- AgCuInGaTe4 (space group I-4): HISS+SOC theoretical electronic band gap 1.27 eV
- CdY2ScN (space group P4/mmm), fixed MgY2ScN cell: optB88-vdW average DOS within approximately ±0.2 eV of the Fermi level 0.747 states/eV per atom